Simulation summary

r2SCAN gives LuAg2 intermetallic (I4/mmm, No. 139) (remark: metallic, and in good metals electrons carry most of the heat) an electronic thermal conductivity κ_e at 300 K estimated using the Wiedemann-Franz law of 96 W/(m·K), a Pugh's ratio B/G of 2.41, a longitudinal sound velocity v_L of 3.64 km s⁻¹, a transverse sound velocity of 1.88 km s⁻¹, an average sound velocity of 2.11 km s⁻¹, a Debye characteristic temperature of 231 K and a minimum lattice thermal conductivity κ_min of 0.56 W/(m·K). r2SCAN gives the tantalum molybdenum nitride TaMoN (P4/nmm, No. 129) (remark: metallic, and in good metals electrons carry most of the heat) a κ_e at 300 K (Wiedemann–Franz, PBEsol+SOC) of 63 W/(m·K), a Pugh's ratio B/G of 1.77, a longitudinal sound velocity v_L of 6.59 km s⁻¹, a transverse sound velocity of 3.75 km s⁻¹, an average sound velocity of 4.16 km s⁻¹, a Debye characteristic temperature of 537 K and a minimum lattice thermal conductivity κ_min of 1.5 W/(m·K).